Computed values

At the HSE06+D3 level, MAX-phase V2GeC (remark: the same as without the splitting, since it is a metal in HSE06+D3) shows a maximum phonon frequency at Γ with the non-analytical term correction of 711 cm⁻¹. When Ga2S3 (γ, F-43m) is measured, the zone-centre LO phonon is 10.8 THz (298 K, infrared reflectivity). At the B3LYP level, monoclinic gallium(III) sulfide (space group Cc) shows a maximum phonon frequency at Γ with the non-analytical term correction of 421 cm⁻¹. According to HSEsol, TmPO4 (thulium phosphate) (space group I41/amd) has a maximum phonon frequency at Γ with the non-analytical term correction of 1228 cm⁻¹. According to RPBE, K4Nb6O17 (tetrapotassium hexaniobate) (space group Pna21) has a maximum phonon frequency at Γ with the non-analytical term correction of 882 cm⁻¹. Experiment gives NiO (Fm-3m) a zone-centre LO phonon of 580 cm⁻¹ (298 K, green NiO, infrared). According to r²SCAN+D4, NiO (nickel(II) oxide) (space group Fm-3m) (remark: with HSE06's ε∞) has a maximum phonon frequency at Γ with the non-analytical term correction of 602 cm⁻¹ and a zone-centre longitudinal optic mode frequency of 602 cm⁻¹. Experimentally, PbF2 (Fm-3m) has a zone-centre LO phonon of 337 cm⁻¹ (β). At the revPBE+D3 level, β-lead(II) fluoride shows a maximum phonon frequency at Γ with the non-analytical term correction of 312 cm⁻¹ and a zone-centre longitudinal optic mode frequency of 312 cm⁻¹. According to B3LYP, calcite-type FeBO3 (space group R-3c) has a maximum phonon frequency at Γ with the non-analytical term correction of 1358 cm⁻¹. At the r²SCAN, harmonic level, ZnWO4 (space group P2/c) shows a maximum phonon frequency at Γ with the non-analytical term correction of 901 cm⁻¹. At the PBE+D3 level, delafossite copper gallium oxide shows a maximum phonon frequency at Γ with the non-analytical term correction of 727 cm⁻¹. At the B3LYP level, Al2W3O12 (space group Pbcn) shows a maximum phonon frequency at Γ with the non-analytical term correction of 1057 cm⁻¹. According to DFT-PBE, wittichenite (BiCu3S3) has a maximum phonon frequency at Γ with the non-analytical term correction of 328 cm⁻¹. Measurements on Si (Fd-3m) find a zone-centre LO phonon of 521 cm⁻¹ (diamond, 298 K, Raman scattering). According to rVV10, Si (silicon) (remark: the same as without the splitting, since it has no polar mode) has a maximum phonon frequency at Γ with the non-analytical term correction of 498 cm⁻¹. As measured, CoO (Fm-3m) has a zone-centre LO phonon of 552 cm⁻¹ (rock-salt, 298 K, IR reflectance). At the r²SCAN+D3 level, cubic cobalt(II) oxide (space group Fm-3m) (remark: D3 may have made this false; with HSE06's ε∞) shows a maximum phonon frequency at Γ with the non-analytical term correction of 572 cm⁻¹ and a zone-centre longitudinal optic mode frequency of 572 cm⁻¹. At the B3LYP level, TiS3 (titanium trisulfide) (space group P21/m) (remark: it relaxed far from the starting structure) shows a maximum phonon frequency at Γ with the non-analytical term correction of 573 cm⁻¹. According to DFT-r2SCAN, anatase (titanium dioxide) has a maximum phonon frequency at Γ with the non-analytical term correction of 860 cm⁻¹. According to r²SCAN, harmonic, Cu2CoSnS4 (copper cobalt tin sulfide) (space group I-42m) (remark: with Born charges and ε∞ in PBEsol+U) has a maximum phonon frequency at Γ with the non-analytical term correction of 345 cm⁻¹. At the r²SCAN+D3 level, ZrSnS3 (space group Pnma) shows a maximum phonon frequency at Γ with the non-analytical term correction of 340 cm⁻¹. According to r²SCAN+D3, beta-manganese(II) sulfide (space group F-43m) (remark: with HSE06's ε∞) has a maximum phonon frequency at Γ with the non-analytical term correction of 356 cm⁻¹ and a zone-centre longitudinal optic mode frequency of 356 cm⁻¹. According to BLYP, β-potassium sulphate has a maximum phonon frequency at Γ with the non-analytical term correction of 1108 cm⁻¹. In the lab, SrSe (Fm-3m) shows a zone-centre LO phonon of 201 cm⁻¹. At the r²SCAN0 level, rock-salt SrSe (space group Fm-3m) shows a maximum phonon frequency at Γ with the non-analytical term correction of 207 cm⁻¹ and a zone-centre longitudinal optic mode frequency of 207 cm⁻¹. According to DFT-HSE06, 1T-zirconium disulfide has a maximum phonon frequency at Γ with the non-analytical term correction of 357 cm⁻¹. Experiment gives CdO (Fm-3m) a zone-centre LO phonon of 527 cm⁻¹ (cubic). According to BLYP, CdO (cadmium oxide) (space group Fm-3m) (remark: the same as without the splitting, since it is a metal in BLYP) has a maximum phonon frequency at Γ with the non-analytical term correction of 204 cm⁻¹. According to optB86b-vdW, SrFe2As2 (Sr-122) (space group I4/mmm) (remark: the same as without the splitting, since it is a metal in optB86b-vdW) has a maximum phonon frequency at Γ with the non-analytical term correction of 293 cm⁻¹. According to r²SCAN, harmonic, geikielite (magnesium titanate) (space group R-3) has a maximum phonon frequency at Γ with the non-analytical term correction of 815 cm⁻¹. At the DFT (LDA) level, cesium silver bismuth bromide double perovskite shows a maximum phonon frequency at Γ with the non-analytical term correction of 190 cm⁻¹. According to AM05, 1T-vanadium diselenide (remark: it relaxed far from the starting structure; the same as without the splitting, since it is a metal in AM05) has a maximum phonon frequency at Γ with the non-analytical term correction of 371 cm⁻¹. According to DFT (LDA), Ruddlesden-Popper strontium orthotitanate (space group I4/mmm) has a maximum phonon frequency at Γ with the non-analytical term correction of 754 cm⁻¹. As measured, MgS (Fm-3m) has a zone-centre LO phonon of 430 cm⁻¹ (NaCl type). At the r²SCAN+D4 level, niningerite (magnesium sulfide) shows a maximum phonon frequency at Γ with the non-analytical term correction of 412 cm⁻¹ and a zone-centre longitudinal optic mode frequency of 412 cm⁻¹. Measurements on CsI (Pm-3m) find a zone-centre LO phonon of 85 cm⁻¹ (CsCl type, infrared reflectivity oscillator fit). According to DFT-HSE06, CsCl-type cesium iodide has a maximum phonon frequency at Γ with the non-analytical term correction of 81.1 cm⁻¹ and a zone-centre longitudinal optic mode frequency of 81.1 cm⁻¹. Measurements on LiH (Fm-3m) find a zone-centre LO phonon of 140 meV, or 1130 cm⁻¹. At the RPBE level, B1 lithium hydride shows a maximum phonon frequency at Γ with the non-analytical term correction of 1066 cm⁻¹ and a zone-centre longitudinal optic mode frequency of 1066 cm⁻¹. In the lab, BaSe (Fm-3m) shows a zone-centre LO phonon of 156 cm⁻¹. According to DFT-PBEsol, rock-salt BaSe (space group Fm-3m) has a maximum phonon frequency at Γ with the non-analytical term correction of 169 cm⁻¹ and a zone-centre longitudinal optic mode frequency of 169 cm⁻¹. At the r²SCAN+rVV10 level, WTe2 (space group Pmn21) (remark: the same as without the splitting, since it is a metal in r²SCAN+rVV10) shows a maximum phonon frequency at Γ with the non-analytical term correction of 240 cm⁻¹.